Computed values

## Ga₃AlP₄ (space group P-43m), Clᵢ defect, alloy with an ordered atomic arrangement
DFT (r2SCAN) results
distance from the Cl atom to its nearest neighbour, P (charge +1): 2.10 Å
distance from the Cl atom to its nearest neighbour, Al (charge -1): 2.23 Å

## GaAl₃P₄ (space group P-43m), Clᵢ defect, alloy with an ordered atomic arrangement
DD-RSH-CAM results
distance from the Cl atom to its nearest neighbour, P (charge +1): 2.10 Å
distance from the Cl atom to its nearest neighbour, Al (charge -1): 2.31 Å